We ran r²SCAN+SOC on BaTe2 [I4/mcm] (remark: The undoped crystal's own electrons and holes change the coefficient by 10 μV/K or more up to 10¹⁸ per cm³ at 600 K and up to 10¹⁹ at 900 K, and the second set's often at heavier doping and lower temperature too. Those values hang on the gap, and on giving electrons and holes the same relaxation time. r2SCAN usually makes a gap too narrow. HSE06 gives these bands a gap of 1.06 eV) and found that its undoped Seebeck coefficient (600 K) is -24 μV/K and its undoped Seebeck coefficient (900 K) is -21 μV/K. When hole transport in LiUO₂(AsO₄)·4H₂O [#85] is calculated with HSE06+SOC (remark: The holes are so heavy that they may hop rather than move in bands, which the calculation assumes), the Seebeck coefficient at 900 K (doping 1e+18 per cm³) is 800 μV/K, the Seebeck coefficient at 900 K (doping 1e+19 per cm³) is 602 μV/K, the Seebeck coefficient at 900 K (doping 1e+20 per cm³) is 404 μV/K and the Seebeck coefficient at 900 K (doping 1e+21 per cm³) is 203 μV/K. We ran r2SCAN on NaLa2TaO6 [P21/c] and found that its mean phonon frequency (Na) is 236 cm-1, its mean phonon frequency (La) is 128 cm-1, its mean phonon frequency (Ta) is 175 cm-1 and its mean phonon frequency (O) is 394 cm-1. We ran r²SCAN+rVV10 on Ag1 Al1 Se2 [#84] (remark: without LO-TO splitting) and found that its highest zone-center phonon frequency is 438 cm⁻¹. When ordered CuGa₀.₅Al₀.₅S₂ [#121] is calculated with r2SCAN, the rms displacement at 298 K (Cu, c) is 0.116 Å, the rms displacement at 298 K (Cu, perpendicular to c) is 0.118 Å, the rms displacement at 298 K (Ga, c) is 0.090 Å, the rms displacement at 298 K (Ga, perpendicular to c) is 0.088 Å, the rms displacement at 298 K (Al, c) is 0.090 Å and the rms displacement at 298 K (Al, perpendicular to c) is 0.086 Å. When hole transport in B2 Bi1 O6 Y1 [#148] is calculated with HSE06+SOC, the Seebeck coefficient at 900 K (doping 1e+18 per cm³) is 827 μV/K, the Seebeck coefficient at 900 K (doping 1e+19 per cm³) is 629 μV/K, the Seebeck coefficient at 900 K (doping 1e+20 per cm³) is 430 μV/K and the Seebeck coefficient at 900 K (doping 1e+21 per cm³) is 231 μV/K. When Al1 Ba2 In1 Se5 [#36] (for T = 300 K) is calculated with r²SCAN+rVV10, the lattice thermal conductivity (a) is 1.5 W/(m K), the lattice thermal conductivity (b) is 0.56 W/(m K) and the lattice thermal conductivity (c) is 0.78 W/(m K). When Al3 B4 O12 Tm1 [#155] is calculated with r2SCAN (remark: 4f levels left out), the energy above hull is 0.0 meV/atom and the density is 4.53 g/cm³.